Simulation summary

baddeleyite-type hafnium oxide, Mg_Hf–Cu_i pair, charge -1, atom: Cu with 5 O at 2.04 to 2.16 Å, 1 Mg at 2.41 Å and 1 Hf at 2.70 Å, part of the defect by r²SCAN ΔSCF (remark: such values missed their lab check, which had only other elements) → Cu 2p core-level shift with respect to Cu_Hf in the -3 charge state 1.87 eV, initial-state component of the Cu 2p XPS chemical shift, referenced to copper substituting for hafnium in the -3 charge state 1.96 eV, final-state screening term in ΔEB(Cu 2p) relative to Cu_Hf(q = -3) -0.09 eV